Calculated properties

crystal & space group & case & method & remark & surface energy [J m-2] \\
\hline
Re$_2$Ti(110) slab & I4/mmm, No. 139 & - & DFT-r2SCAN & - & 3.11 \\
OSc$_2$Sn(20$\bar{2}$1) slab & P3$_1$21, No. 152 & - & DFT-r2SCAN & - & 1.14 \\
Ba2RuGe3 & P-62m & (10-10) surface & r2SCAN+rVV10 & - & 0.69 \\
HfO$_6$Si$_2$(110) slab & C2/c, No. 15 & - & DFT-r2SCAN & - & 1.02 \\
BInPd$_8$(2$\bar{1}$$\bar{1}$3) slab & R$\bar{3}$, No. 148 & - & DFT-r2SCAN & - & 1.51 \\
Hf3SiC2 & P63/mmc & (0001) surface & DFT-r2SCAN & - & 2.45 \\
BeIrZr(10$\bar{1}$0) slab & P$\bar{6}$2m, No. 189 & - & DFT-r2SCAN & - & 2.54 \\
PbS$_2$Sr(110) slab & P4/mmm, No. 123 & - & r2SCAN+rVV10 & - & 0.47 \\
C$_3$In$_2$N$_6$(01$\bar{1}$2) slab & R$\bar{3}$c, No. 167 & - & r2SCAN+rVV10 & - & 0.60 \\
Y3Ge5Br & Cmcm & (010) surface & r2SCAN+rVV10 & - & 0.24 \\
AlMoTaW(010) slab & Pmmm, No. 47 & - & DFT-r2SCAN & - & 3.01 \\
ordered Ta$_{0.5}$Nb$_{0.5}$(112) slab & Cmmm, No. 65 & - & DFT-r2SCAN & - & 2.63 \\
V32N3 & P2/m & (201) surface & DFT-r2SCAN & - & 2.92 \\
ordered In$_{0.5}$Al$_{0.5}$Cl$_2$(110) slab & P2$_1$2$_1$2$_1$, No. 19 & - & DFT-r2SCAN & perhaps lowered by a distortion & 0.07 \\
As$_{16}$BeCa$_7$Mn$_{16}$(110) slab & Cm, No. 8 & - & DFT-r2SCAN & - & 0.99 \\
LiVO$_3$·H$_2$O(10$\bar{2}$) slab & P2$_1$/m, No. 11 & - & r2SCAN+rVV10 & - & 0.52 \\
FeGe$_2$Ti(110) slab & Pbam, No. 55 & - & DFT-r2SCAN & - & 1.34 \\
Ni5AlGe & P4/mmm & (112) surface & DFT-r2SCAN & - & 1.91 \\
Bi$_3$O$_6$Y(110) slab & Ia$\bar{3}$, No. 206 & - & DFT-r2SCAN & - & 0.39 \\
CaCdMgTe$_3$(100) slab & Cc, No. 9 & - & r2SCAN+rVV10 & - & 0.37 \\
Ca$_3$Se$_2$Te(001) slab & Immm, No. 71 & - & r2SCAN+rVV10 & - & 0.50 \\
Ba12PbZn12ZrS28 & I4/m & (211) surface & DFT-r2SCAN & - & 0.47 \\
Ca2MgScAlSiS8 & P21/m & (12-1) surface & DFT-r2SCAN & - & 0.66 \\
ZnMoN2 & P63mc & (10-10) surface & DFT-r2SCAN & - & 2.60 \\